Compound, Symmetry, Case, Functional, Remark, Result, measured
O2 Ti1, "P3221, #154", at the lattice parameters of GeO2, LDA+U, doubtful, electron band mass 2.25 m0, "unstrained O2 Ti1 (anatase, I41/amd): electron mass = 1 m_e (single crystal)"
MnPdNi6, P4/mmm, -, DFT-LDA, -, magnetization M 0.72 μB per atom, -